Calculated properties

Co3GaAl2 (I4/mmm), I4/mmm order with 56% unlike pairs / DFT (PBEsol) / formation energy: -0.54 eV/atom